Calculated properties

[HISS] monoclinic HfO2, tungsten atom occupying a hafnium lattice site (W_Hf), μ_tot(q = 0) = 2 μB, μ_tot(q = -1) = 3 μB (remark: a lower electronic state was found; such barriers missed their lab check, and real ones can be far lower): classical electron capture barrier at charge 0 from the configuration coordinate diagram = 0.04 eV, Marcus electron-capture barrier, q = 0 = 0.03 eV